Computed values

Formula, Symmetry, Theory, Remark, Surface energy σ [J m-2]
alpha-Se₄N₄ (221) surface, -, r2SCAN+rVV10, -, 0.2
trigonal BaZnS₂ (011̄1) surface, "P3₁21, No. 152", r2SCAN, perhaps lowered by a distortion, 0.6